Computed values

Crystal  Space group  Case  Method  Remark  Formation energy [eV/atom]
Ti3PtSi4  Pm, No. 6  -  DFT (LDA)  doubtful: it includes the strain energy of another functional's geometry  -0.66
Au8Ag3  C2/m, No. 12  -  optB86b-vdW  doubtful: it includes the strain energy of another functional's geometry  -0.05
C50H48N6Se2  P-1, No. 2  -  r2SCAN+D3(BJ)  -  0.00
YMn2C2  I4/mmm, No. 139  spins ferromagnetic  RPA@PBEsol  doubtful: it includes the strain energy of another functional's geometry  -0.21
Sr4Au3Sn  Pmm2, No. 25  -  hybrid DFT (HSE06)  doubtful: it includes the strain energy of another functional's geometry  -0.66
Cs2RbIrO6  Fm-3m, No. 225  -  MACE-MPA-0 (machine-learned potential)  -  -1.17
Mg2HfGa  P4/mmm, No. 123  -  SCAN+rVV10  -  -0.19
ScRhInAl4  P4/mmm, No. 123  -  DFT (r2SCAN)  -  -0.64
PtLi7  Fm-3m, No. 225  -  DFT (r2SCAN)  -  -0.17
C4H8N3O4As  P1, No. 1  -  DFT (LDA)  doubtful: it includes the strain energy of another functional's geometry  -0.68
U2CoPtGa  Pmc2_1, No. 26  -  DFT (LDA)  doubtful: it includes the strain energy of another functional's geometry  -0.32
Cr4AlGa  Cmmm  -  DFT (PBEsol)  -  -0.09
Fe3Ir13  Amm2, No. 38  -  PET-OMat-S (machine-learned potential)  -  -0.03
GaAl3P3As  P3m1  -  hybrid DFT (HSE06)  -  -0.64
SrSb2  P2_1/m, No. 11  -  OFR2  -  -0.75
Co2TiSi2  I4/mmm, No. 139  -  PET-OMat-S (machine-learned potential)  -  -0.61